{"formula": "baddeleyite-type hafnium(IV) oxide", "case": "substitutional tin impurity at the hafnium site, charge state 0", "xc": "r2SCAN", "mean Bader charge on 2 Hf atoms at 3.5 Å from the defect centre [e]": 2.66, "Bader charge of one O atom 3.6 Å from the defect center [e]": -1.29, "Bader charge of one Hf atom 3.6 Å from the defect center [e]": 2.65}